DFT results

| formula | space group | system | functional | remark | result | experimental value |
|---|---|---|---|---|---|---|
| monoclinic CsGaO2 | #15 | - | DFT-r2SCAN | - | theoretical minimum direct energy gap 3.79 eV | - |
| orthorhombic Tl2InI3 | #65 | - | r2SCAN+rVV10 | - | highest hole effective mass in any crystal direction 2.91 m_0; VB1–VB2 splitting at the VBM 1.06 eV; minimum energy separation to the next conduction band for states near the CBM 0.40 eV; minimum splitting between the top two valence bands near the VBM 1.00 eV | - |
| tetragonal MgH2 | #141 | (213) slab | DFT-r2SCAN | - | surface energy γ 0.54 J/m² | - |
| monoclinic NiP2 | C2/c | - | DFT-PBEsol | - | density 4.70 g cm⁻³ | density 4.576 g/cm³ (x-ray) |
| CsCa2V3O10 | P4/mmm | - | DFT-r2SCAN | - | electron DOS mass 0.83 m_0; lightest principal electron mass 0.27 m_0; vertical energy gap from the conduction band edge to the next band up 0.19 eV; valence-band DOS effective mass 7.01 m_0; m_h* along the lightest direction 2.62 m_0; VB1–VB2 splitting at the VBM 0.00 eV | - |
| monoclinic FeP4 | #14 | - | DFT-PBE | - | magnetic moment 0.00 μB per atom | - |
| rhombohedral AcCuO2 | #166 | - | DFT-r2SCAN | - | magnetic moment 0.00 μB per atom | - |
| LiAlSn2As4 | I-4 | - | r2SCAN+rVV10 with independent particles and HSE06's gap, where absorption reaches 1 per μm | - | photon energy at which the absorption coefficient reaches 1 μm⁻¹ 1.40 eV | - |
| trigonal KLaHg2Se4 | #164 | - | r2SCAN+rVV10 | - | highest hole effective mass in any crystal direction 1.55 m_0; VB1–VB2 splitting at the VBM 0.00 eV; minimum energy separation to the next conduction band for states near the CBM 0.71 eV; minimum splitting between the top two valence bands near the VBM 0.00 eV; abs(E_c↑ − E_c↓) 0.00 eV; abs(E_v↑ − E_v↓) 0.00 eV | - |
| trigonal Ge2Sb2Se3S2 | #164 | - | r2SCAN+rVV10 | without LO-TO splitting | highest phonon wavenumber at q = 0 (without LO–TO splitting) 271 cm-1 | - |
| orthorhombic Er2MgCdGa6 | #44 | - | DFT-r2SCAN | - | volume per atom 19.1 Å³/atom | - |
| monoclinic TaSe2Br2 | #12 | - | r2SCAN+rVV10 | - | volume per atom 25.6 Å³/atom | - |
| monoclinic ScHO | #14 | - | DFT-HSE06 | - | theoretical energy gap 4.76 eV | - |
| orthorhombic Na2AuBi | #63 | - | DFT-r2SCAN | - | volume per atom 26.7 Å³/atom | - |
| rhombohedral ordered CuTe0.25S0.75 | #166 | - | r2SCAN+rVV10 | - | net transport spin polarization along the majority-spin direction 0.0 %; RMS Fermi velocity v_F,rms 5.10 10⁵ m/s; min. plasma freq. over all directions 1.25 eV; ρ_0λ 17.5 10⁻¹⁶ Ω m²; resistivity × electron MFP, best axis 12.1 10⁻¹⁶ Ω m²; resistivity scaling figure of merit ρ_0 × λ (worst axis) 172.4 10⁻¹⁶ Ω m² | - |
| tetragonal BeAl2Te4 | #82 | - | r2SCAN+rVV10 | - | volume per atom 28.7 Å³/atom | - |
| YBiO2Br2 | P4mm | - | DFT-r2SCAN | - | ω_max(Γ) without LO-TO splitting 505 cm-1; position of the strongest Raman peak 113 cm-1; Raman scattering efficiency of the strongest peak above 50 cm⁻¹ 415.2 10⁻⁹ per cm and steradian; total Raman dS/dΩ (non-LO modes with ω > 50 cm⁻¹) 1091.2 10⁻⁹ per cm and steradian; Raman peak area ratio A_strongest/A_total for non-LO modes above 50 cm⁻¹ 38 % | - |
| Cr2S3 | C2/m | - | r2SCAN+rVV10 | - | volume per atom 17.4 Å³/atom | - |
| orthorhombic ThV2O6(SeO3) | #57 | - | DFT-r2SCAN | - | static dielectric constant 16.8 | - |
| rhombohedral LiCa2Al3 | #166 | - | DFT-r2SCAN | - | volume per atom 21.8 Å³/atom | - |
| tetragonal CaF | #129 | - | vdW-DF3-opt2 | - | density 2.31 g cm⁻³; energy relative to competing phases 53 meV per atom; electronic DOS g(E_F) 0.30 per eV per atom | - |
| orthorhombic Ba5Ca3Nb9O27 | #35 | - | DFT-r2SCAN | - | heat of formation -3.08 eV atom⁻¹ | - |
| orthorhombic RbBOF2 | #36 | - | DFT-r2SCAN | - | slope of wavenumber versus pressure for the highest mode at the Brillouin zone centre 2.94 cm⁻¹ per GPa; Gruneisen parameter of the highest-frequency Gamma-point phonon 0.08; pressure slope dν/dP of the highest-wavenumber Raman band 2.94 cm⁻¹ per GPa; lowest mode Grüneisen parameter among Γ-point phonons above 50 cm⁻¹ 0.07; hydrostatic bulk modulus 31 GPa; ω_max(Γ) without LO-TO splitting 1182 cm-1 | - |
| KNaAs2H4 | C2/c | - | r2SCAN+rVV10 | - | magnetic moment 0.00 μB per atom | - |